DFT results

ZnHgCd4Se3Te3 (Cm) was studied in AM05 (remark: doubtful: it includes the strain energy of another functional's geometry), where its formation energy referenced to the Cm phases of Cd5ZnSe3Te3 and Hg5ZnSe3Te3 equals 3.314 meV/atom.